Formula; Symmetry; System; Functional; Remark; Specific surface energy [J/m2]
AgCu4Al3; P3m1; (11-20)-oriented surface, film 6.8 angstroms in thickness; BEEF-vdW; doubtful: it includes the strain energy of another functional's geometry; 1.08
LaCu2InGe; P4/nmm; (100) surface, 8.5 Å film; GAM; doubtful: it includes the strain energy of another functional's geometry; 0.96
AgIn8; I4/mmm; (101)-oriented surface, film 8.2 angstroms in thickness; DFT (PBEsol); doubtful: the cells may differ in a second way, such as a distortion that only some of them made, so their differences needn't come from the stated change; 0.46
KAg3Te2; C2/m; (110) surface, 4.3 Å film; PBEsol+D3(BJ); doubtful: it includes the strain energy of another functional's geometry; 0.73
Zr2InAl; P4/mmm; (110) surface, 4.3 Å film; DFT (PBEsol); -; 1.58
Zr2TiNb2N5; I4mm; (110)-oriented surface, film 4.4 angstroms in thickness; DFT (PBEsol); -; 1.45
Sr2AuBi; Fm-3m; (110)-oriented surface, film 5.6 angstroms in thickness; r²SCAN+SOC; doubtful: it includes the strain energy of another functional's geometry; 0.52
Rb2PdN2O4Cl2; Cmce; (100)-oriented surface, film 7.6 angstroms in thickness; PET-OMat-S (machine-learned potential); -; 0.10
Mg2Zn3STe4; R3m; (11-20) surface, 4.3 Å film; DFT (PBEsol); -; 0.30
Pd7GaAs2; I4/mmm; (100)-oriented surface, film 7.9 angstroms in thickness; HSE06 hybrid DFT; doubtful: it includes the strain energy of another functional's geometry; 0.98
HfMoN; P4/nmm; (101)-oriented surface, film 8.8 angstroms in thickness; DFT-LDA; doubtful: it includes the strain energy of another functional's geometry; 3.60
CaBiO3; P21/c; (010) surface, 6.0 Å film; DFT (PBEsol); -; 0.79
Y5AsSb4; I4/mmm; (110)-oriented surface, film 12.1 angstroms in thickness; SevenNet-0 (machine-learned potential); -; 0.53
ScInZnSe3; P2_1/m; (100)-oriented surface, film 14.6 angstroms in thickness; PET-OMat-S (machine-learned potential); -; 0.24
MgYAl4; P-3m1; (10-10)-oriented surface, film 4.8 angstroms in thickness; PET-OMat-S (machine-learned potential); -; 0.97
zinc monoxide; Pnma; (001)-oriented surface, film 13.0 angstroms in thickness; r2SCAN meta-GGA; -; 0.69
Fr2WOCl5; I4mm; (100)-oriented surface, film 14.3 angstroms in thickness; PET-MAD-S 1.6 (machine-learned potential); -; 0.19
CaNbRh2; P4/mmm; (110)-oriented surface, film 4.4 angstroms in thickness; rev-vdW-DF2; doubtful: it includes the strain energy of another functional's geometry; 1.43
hexagonal tantalum diboride; -; (10-11)-oriented surface, film 12.4 angstroms in thickness; r2SCAN meta-GGA; -; 1.52
RuIr; Pmma; (001)-oriented surface, film 4.7 angstroms in thickness; MACE-MPA-0 (machine-learned potential); -; 2.59
BaPd2Sb2; P4/nmm; (100) surface, 7.1 Å film; DFT (PBEsol); -; 0.80
Ba2AgIn2; C2/m; (010)-oriented surface, film 10.4 angstroms in thickness; PET-OMAD-S (machine-learned potential); -; 0.51
CaAg2S2; P-3m1; (10-11)-oriented surface, film 9.5 angstroms in thickness; DFT (PBEsol); -; 0.36
VWPd4; P4/mmm; (101) surface, 10.6 Å film; r²SCAN+rVV10; doubtful: it includes the strain energy of another functional's geometry; 2.50